compound & symmetry & method & result \\
\hline
Cs₃S₅ & P1, no. 1 & r2SCAN+rVV10 & total magnetic moment per atom 0.00 μ_B/atom \\
Rh₃Be₂Ge & P3̄m1, no. 164 & r²SCAN & total magnetic moment per atom 0.00 μ_B/atom \\
three-coordinated vacancy in the HfO₂ layer of a HfO₂ (5 nm)/SiO₂ (3.3 nm) stack & - & r2SCAN (Freysoldt) & E_binding 0.000 eV; memory window ΔV_th 4.41 V; log10 of the retention time in seconds 7.58; log₁₀(t_erase/s) -0.332 \\
NaYIn₂Br₆ & P2₁/c, no. 14 & r²SCAN & crystallographic density D_x 4.12 g/cm3; E_hull (compound itself excluded from the hull) -1 meV atom⁻¹; atomization energy per atom 3.33 eV/atom \\